Calculated properties

crystal & case & functional & remark & back-bond strength as mean ICOHP before modification, O–La bonds that stay intact at surface O bonding to 1 added H [eV] & mean ICOHP of the intact O–La back bonds after modification, for surface O bonded to 1 added H [eV] \\
\hline
surface-hydroxylated hexagonal La$_2$O$_3$(0001) with a rearranged, OH-bearing structure, after adsorption of 1.7 × 10¹⁴ HCl molecules/cm² & 1.20 nm² cell & r2SCAN+rVV10 & a rebuilt layer, which a real surface needn't reach; from a provisional projection & -2.99 & -2.34 \\